Simulation summary

| compound | method | remark | E_ads (free-atom reference) after it has entered or rearranged the surface [eV] |
|---|---|---|---|
| a single Co adatom on Al(111) with Co in a quarter of its top layer | DFT-PBEsol | the same calculation in r2SCAN+rVV10 missed its lab check on metal adatoms; a lower site may have been missed; the clean slab's structure differs between functionals; the added element's arrangement is assumed; one such structure, met by chance | -7.195 |